Simulation summary

At the HSE06 on r²SCAN geometries level, an O atom (bonded to 2 Ga and 1 Zn; 3.08 Å from the defect) at interstitial H (charge -1; as H on metal; nearest metals Ga at 1.5 Å, Ga at 2.4 Å, Ga at 2.6 Å, Ga at 3.0 Å and Ga at 3.1 Å) in amorphous gallium-zinc oxide (5:1 Ga:Zn) (remark: such values missed their lab check; a learned potential made the glass; usually not the lowest form at this charge) shows a quadrupole coupling C_Q of ¹⁷O of 5.87 MHz. According to HSE06 on r²SCAN geometries, an O atom (bonded to 1 In, 1 Ga and 2 Zn; to 1 In, 1 Ga and 1 Zn without the defect; 3.20 Å from the defect) at an O vacancy holding one H (charge -1; as H on metal; the missing O was bonded to 1 In, 1 Ga and 2 Zn; nearest metals Ga at 1.9 Å, Zn at 2.1 Å, In at 2.4 Å, Zn at 2.6 Å and In at 3.3 Å) in amorphous In-Ga-Zn-O (In:Ga:Zn = 1:1:4) (remark: such values missed their lab check; a learned potential made the glass; it may ionize in a larger cell; metals trap two of the electrons, and in HSE06 such forms are almost never as stable as charge +1; the sign means little, as η is near 1) has a quadrupole coupling C_Q of ¹⁷O of -3.55 MHz. At the LAK on r²SCAN geometries level, an O atom (bonded to 3 Ga; 2.08 Å from the defect) at interstitial H (charge -1; as a hydroxyl; nearest metals Ga at 2.4 Å, Ga at 2.4 Å, Ga at 2.9 Å, Ga at 3.3 Å and Ga at 3.4 Å) in amorphous Ga2O3 (remark: such values missed their lab check; a learned potential made the glass; metals trap two of the electrons; includes a lasting rearrangement of the glass) shows a quadrupole coupling C_Q of ¹⁷O of 5.08 MHz. According to HSE06 on r²SCAN geometries, an O atom (bonded to 3 Ga; 3.22 Å from the defect) at an O vacancy holding one H (charge +1; as H on metal; the missing O was bonded to 3 Ga; nearest metals Ga at 1.8 Å, Ga at 2.0 Å, Ga at 2.1 Å, Ga at 3.1 Å and Ga at 3.6 Å) in amorphous In-Ga oxide (In:Ga = 1:5) (remark: such values missed their lab check; a learned potential made the glass) has a quadrupole coupling C_Q of ¹⁷O of 6.17 MHz. At the r²SCAN level, an O atom (bonded to 2 In, 1 Ga and 1 Zn; to 1 In, 1 Ga and 1 Zn without the defect; 2.88 Å from the defect) at an O vacancy (charge 0; the missing O was bonded to 1 In, 1 Ga and 2 Zn; nearest metals Ga at 1.6 Å, In at 1.6 Å, Zn at 2.7 Å, Zn at 2.9 Å and Ga at 3.1 Å) in amorphous In-Ga-Zn-O (In:Ga:Zn = 1:1:2) (remark: such values missed their lab check; a learned potential made the glass) shows a quadrupole coupling C_Q of ¹⁷O of 1.80 MHz and a field-gradient asymmetry η of 0.70. At the r²SCAN level, an O atom (bonded to 1 Ga and 2 Zn at 1.86 to 1.94 Å) in amorphous gallium-zinc oxide (1:1 Ga:Zn) (melt-quench model no. 8, without defects) (remark: such values missed their lab check; a learned potential made the glass) shows a quadrupole coupling C_Q of ¹⁷O of 3.43 MHz and a field-gradient asymmetry η of 0.32. At the HSE06 on r²SCAN geometries level, an O atom (bonded to 3 In; 2.78 Å from the defect) at an O vacancy (charge +2; the missing O was bonded to 2 In and 1 Ga; nearest metals In at 2.3 Å, Ga at 2.6 Å, In at 2.8 Å, Zn at 3.0 Å and In at 3.8 Å) in amorphous In-Ga-Zn-O (In:Ga:Zn = 4:1:1) (remark: such values missed their lab check; a learned potential made the glass) shows a quadrupole coupling C_Q of ¹⁷O of 5.91 MHz. According to HSE06 on r²SCAN geometries, an O atom (bonded to 1 In and 2 Ga; 3.01 Å from the defect) at an O vacancy (charge 0; the missing O was bonded to 1 In and 2 Ga; nearest metals Ga at 1.5 Å, Ga at 1.7 Å, In at 2.3 Å, In at 3.5 Å and In at 3.6 Å) in amorphous indium-gallium oxide (1:1 In:Ga) (remark: such values missed their lab check; a learned potential made the glass) has a quadrupole coupling C_Q of ¹⁷O of 6.10 MHz. At the LAK on r²SCAN geometries level, an O atom (bonded to 1 In, 1 Ga and 1 Zn; 2.92 Å from the defect) at an O vacancy holding one H (charge -1; as H on metal; the missing O was bonded to 2 In, 1 Ga and 1 Zn; nearest metals In at 2.1 Å, Zn at 2.1 Å, Ga at 2.3 Å, In at 2.9 Å and Ga at 3.4 Å) in amorphous In-Ga-Zn-O (In:Ga:Zn = 2:3:1) (remark: such values missed their lab check; a learned potential made the glass; it may ionize in a larger cell; metals trap two of the electrons, and in HSE06 such forms are almost never as stable as charge +1) shows a quadrupole coupling C_Q of ¹⁷O of 4.44 MHz. According to LAK on r²SCAN geometries, an O atom (bonded to 4 In; 2.80 Å from the defect) at interstitial H (charge -1; as H on metal; nearest metals In at 1.8 Å, In at 1.9 Å, In at 2.8 Å, Ga at 3.1 Å and In at 3.5 Å) in amorphous In-Ga-Zn-O (In:Ga:Zn = 5:1:6) (remark: such values missed their lab check; a learned potential made the glass; usually not the lowest form at this charge; includes a lasting rearrangement of the glass) has a quadrupole coupling C_Q of ¹⁷O of 2.87 MHz. According to HSE06 on r²SCAN geometries, an O atom (bonded to 4 In; 3.08 Å from the defect) at an O vacancy holding one H (charge +1; as H on metal; the missing O was bonded to 3 In and 1 Zn; nearest metals In at 1.8 Å, In at 2.0 Å, Zn at 2.2 Å, In at 2.4 Å and In at 3.4 Å) in amorphous indium-zinc oxide (5:1 In:Zn) (remark: such values missed their lab check; a learned potential made the glass; includes a lasting rearrangement of the glass; the sign means little, as η is near 1) has a quadrupole coupling C_Q of ¹⁷O of 2.01 MHz. According to LAK on r²SCAN geometries, an O atom (bonded to 1 In and 3 Zn; 2.71 Å from the defect) at an O vacancy holding two H (charge 0; as two H on metals; the missing O was bonded to 1 In and 3 Zn; nearest metals Zn at 1.9 Å, Zn at 2.0 Å, In at 2.1 Å, Zn at 2.7 Å and Zn at 2.9 Å) in amorphous indium-zinc oxide (1:2 In:Zn) (remark: such values missed their lab check; a learned potential made the glass) has a quadrupole coupling C_Q of ¹⁷O of 2.41 MHz. At the HSE06 on r²SCAN geometries level, an O atom (neighbours Ga at 1.85 Å (which has 4 O), Ga at 1.92 Å (4 O), Ga at 2.00 Å (4 O); 2.51 Å from the defect) at interstitial H (charge -1; as H on metal; nearest metals Zn at 1.7 Å, Ga at 1.8 Å, Ga at 2.7 Å, Zn at 2.8 Å and Zn at 3.0 Å) in amorphous gallium-zinc oxide (1:2 Ga:Zn) (remark: such values missed their lab check; a learned potential made the glass; usually not the lowest form at this charge; includes a lasting rearrangement of the glass) shows a quadrupole coupling C_Q of ¹⁷O of 5.79 MHz and a field-gradient asymmetry η of 0.19. At the HSE06 on r²SCAN geometries level, an O atom (bonded to 4 In; 2.98 Å from the defect) at an O vacancy holding one H (charge -1; as H on metal; the missing O was bonded to 2 In and 1 Zn; nearest metals In at 1.8 Å, In at 1.9 Å, Zn at 2.2 Å, Ga at 3.3 Å and Zn at 3.5 Å) in amorphous phase of InGaZnO₄ (3 K/ps quench) (remark: such values missed their lab check; a learned potential made the glass; it may ionize in a larger cell; metals trap two of the electrons, and in HSE06 such forms are almost never as stable as charge +1) shows a quadrupole coupling C_Q of ¹⁷O of 3.26 MHz. At the r²SCAN level, an O atom (bonded to 1 In, 1 Ga and 1 Zn; 2.54 Å from the defect) at interstitial H (charge +1; as a hydroxyl; nearest metals Zn at 2.5 Å, Zn at 2.5 Å, Ga at 2.5 Å, In at 2.7 Å and In at 3.2 Å) in amorphous In-Ga-Zn-O (In:Ga:Zn = 2:1:2) (remark: such values missed their lab check; a learned potential made the glass) shows a quadrupole coupling C_Q of ¹⁷O of 6.31 MHz and a field-gradient asymmetry η of 0.40. At the HSE06 on r²SCAN geometries level, an O atom (bonded to 3 In and 1 Ga; 3.61 Å from the defect) at interstitial H (charge -1; as a hydroxyl; nearest metals In at 2.5 Å, In at 2.6 Å, Zn at 2.6 Å, Zn at 2.7 Å and Zn at 2.7 Å) in amorphous In-Ga-Zn-O (In:Ga:Zn = 3:1:2) (remark: such values missed their lab check; a learned potential made the glass; metals trap two of the electrons, and in HSE06 such forms are almost never as stable as charge +1; includes a lasting rearrangement of the glass) shows a quadrupole coupling C_Q of ¹⁷O of -2.14 MHz. According to LAK on r²SCAN geometries, an O atom (bonded to 2 In and 2 Zn; 3.44 Å from the defect) at interstitial H (charge +1; as a hydroxyl; nearest metals Zn at 2.3 Å, Zn at 2.5 Å, In at 2.8 Å, In at 2.8 Å and In at 3.0 Å) in amorphous indium-zinc oxide (1:3 In:Zn) (remark: such values missed their lab check; a learned potential made the glass; includes a lasting rearrangement of the glass; the sign means little, as η is near 1) has a quadrupole coupling C_Q of ¹⁷O of 1.41 MHz. According to HSE06 on r²SCAN geometries, an O atom (bonded to 4 In at 2.15 to 2.28 Å) in amorphous indium-zinc oxide (2:1 In:Zn) (melt-quench model no. 4, without defects) (remark: such values missed their lab check; a learned potential made the glass) has a quadrupole coupling C_Q of ¹⁷O of 1.75 MHz. At the LAK on r²SCAN geometries level, an O atom (bonded to 1 In and 2 Ga; 2.59 Å from the defect) at interstitial H (charge -1; as a hydroxyl; nearest metals Ga at 2.5 Å, Ga at 2.5 Å, Ga at 2.8 Å, In at 2.8 Å and In at 3.0 Å) in amorphous In-Ga-Zn-O (In:Ga:Zn = 1:2:1) (remark: such values missed their lab check; a learned potential made the glass; it may ionize in a larger cell; metals trap two of the electrons, and in HSE06 such forms are almost never as stable as charge +1; includes a lasting rearrangement of the glass) shows a quadrupole coupling C_Q of ¹⁷O of 4.89 MHz. At the LAK on r²SCAN geometries level, an O atom (bonded to 2 In and 1 Ga; 2.23 Å from the defect) at an O vacancy (charge +2; the missing O was bonded to 3 In and 1 Ga; nearest metals Ga at 2.0 Å, In at 2.3 Å, In at 2.7 Å, In at 2.8 Å and In at 3.1 Å) in amorphous In-Ga oxide (In:Ga = 3:1) (remark: such values missed their lab check; a learned potential made the glass) shows a quadrupole coupling C_Q of ¹⁷O of -4.10 MHz. At the r²SCAN level, an O atom (bonded to 2 In and 1 Ga at 1.92 to 2.14 Å) in amorphous indium-gallium oxide (2:1 In:Ga) (melt-quench model no. 3, without defects) (remark: such values missed their lab check; a learned potential made the glass) shows a quadrupole coupling C_Q of ¹⁷O of 3.55 MHz and a field-gradient asymmetry η of 0.25. According to r²SCAN, an O atom (bonded to 1 In and 3 Zn; 3.55 Å from the defect) at an O vacancy holding one H (charge +1; as H on metal; the missing O was bonded to 2 In and 1 Zn; nearest metals Zn at 2.0 Å, In at 2.1 Å, In at 2.5 Å, Zn at 2.8 Å and Zn at 3.2 Å) in amorphous indium-zinc oxide (1:5 In:Zn) (remark: such values missed their lab check; a learned potential made the glass) has a quadrupole coupling C_Q of ¹⁷O of 1.13 MHz and a field-gradient asymmetry η of 0.57. At the r²SCAN level, an O atom (bonded to 3 Ga; 2.57 Å from the defect) at an O vacancy with one H 3.6 Å away (charge -1; as H on metal; the missing O was bonded to 2 Ga and 1 Zn; the metals nearest to the vacant site are Ga at 1.5 Å, Ga at 1.6 Å, Zn at 2.1 Å, Ga at 3.2 Å and Ga at 3.2 Å) in amorphous gallium-zinc oxide (2:1 Ga:Zn) (remark: such values missed their lab check; a learned potential made the glass; metals trap two of the electrons; includes a lasting rearrangement of the glass) shows a quadrupole coupling C_Q of ¹⁷O of 5.13 MHz and a field-gradient asymmetry η of 0.24. At the HSE06 on r²SCAN geometries level, an O atom (bonded to 1 In and 2 Ga; 3.05 Å from the defect) at an O vacancy holding two H (charge +2; as one H on metal and a hydroxyl; the missing O was bonded to 1 In and 2 Ga; nearest metals Ga at 1.9 Å, In at 2.2 Å, Ga at 2.5 Å, Ga at 2.8 Å and Ga at 3.6 Å) in amorphous indium-gallium oxide (1:2 In:Ga) (remark: such values missed their lab check; a learned potential made the glass) shows a quadrupole coupling C_Q of ¹⁷O of 4.99 MHz.